When distorted infinite-layer CaFeO2 (gap: own, wavelength: 589, thickness: 500) is calculated with r2SCAN+U with independent particles and r2SCAN+U's gap, at long wavelengths, the long-wave refractive index by independent particles is 2.14 and the long-wave birefringence by independent particles is 0.091. When Cu3ZnV4O14 in P1, No. 1 (gap: HSE06, wavelength: 589, thickness: 500) is calculated with r2SCAN+U with independent particles and HSE06's gap, at long wavelengths, the long-wave refractive index by independent particles is 2.06 and the long-wave birefringence by independent particles is 0.185. We ran r2SCAN+U with independent particles and r2SCAN+U's gap, at long wavelengths on Co3O2(BO3) in Pbam (gap: own, wavelength: 432, thickness: 500) and found that its long-wave refractive index by independent particles is 2.32 and its long-wave birefringence by independent particles is 0.146. When La3BiO6 in R-3 (gap: HSE06, wavelength: 589, thickness: 500) is calculated with r2SCAN with independent particles and HSE06's gap, at long wavelengths, the long-wave refractive index by independent particles is 2.09 and the long-wave birefringence by independent particles is 0.023. We ran r2SCAN with independent particles and HSE06's gap, at long wavelengths on BiAs3Te6 in R3m, No. 160 (gap: HSE06, wavelength: 193, thickness: 500) and found that its long-wave refractive index by independent particles is 7.85 and its long-wave birefringence by independent particles is 0.530. We ran r2SCAN with independent particles and G0W0's gap, at long wavelengths on ferroelectric orthorhombic HfO2 (gap: G0W0, wavelength: 532, thickness: 500) and found that its long-wave refractive index by independent particles is 2.06 and its long-wave birefringence by independent particles is 0.046. As measured, HfO2 (phase not stated) has a refractive index of 1.95 (infrared). We ran r2SCAN with independent particles and HSE06's gap, at long wavelengths on BaZnOS in Cmcm, No. 63 (gap: HSE06, wavelength: 589, thickness: 500) and found that its long-wave refractive index by independent particles is 2.14 and its long-wave birefringence by independent particles is 0.150. We ran r2SCAN with independent particles and HSE06's gap, at long wavelengths on cubic spinel ZnIn2O4 (gap: HSE06, wavelength: 532, thickness: 500) and found that its long-wave refractive index by independent particles is 1.97 and its long-wave birefringence by independent particles is 0.000. When K3Lu(PO4)2 in P-3, No. 147 (gap: HSE06, wavelength: 589, thickness: 500) is calculated with r2SCAN with independent particles and HSE06's gap, at long wavelengths, the long-wave refractive index by independent particles is 1.612 and the long-wave birefringence by independent particles is 0.008. When K2Sn2O3 in I213, No. 199 (gap: HSE06, wavelength: 589, thickness: 500) is calculated with r2SCAN+rVV10 with independent particles and HSE06's gap, at long wavelengths, the long-wave refractive index by independent particles is 2.17 and the long-wave birefringence by independent particles is 0.000. When Cu3TaTe4 in P-43m (gap: own, wavelength: 589, thickness: 500) is calculated with r2SCAN with independent particles and HSEsol's gap, at long wavelengths, the long-wave refractive index by independent particles is 2.999 and the long-wave birefringence by independent particles is 0.000. We ran r2SCAN+U with independent particles and r2SCAN+U's gap, at long wavelengths on CaMnSnO4 in Pmc21, No. 26 (gap: own, wavelength: 589, thickness: 50) and found that its long-wave refractive index by independent particles is 2.03 and its long-wave birefringence by independent particles is 0.017. When Mg2CdO3 in P-3m1, No. 164 (gap: HSE06, wavelength: 589, thickness: 500) is calculated with r2SCAN with independent particles and HSE06's gap, at long wavelengths, the long-wave refractive index by independent particles is 1.88 and the long-wave birefringence by independent particles is 0.057.